DFT results

With DFT (LDA), we obtain for Zn4SSe2Te (space group No. 156) a me* of 0.11 m₀.

Calculations on Ga3Al3P5As (space group No. 156) with DFT (PBEsol) yield a me* of 0.31 m₀.

With TASK, we obtain for In2GaAlSb4 (space group No. 25) a me* of 0.05 m₀.

With PBEsol+D3(BJ), we obtain for NaYOsH6 (space group F-43m) a me* of 0.63 m₀.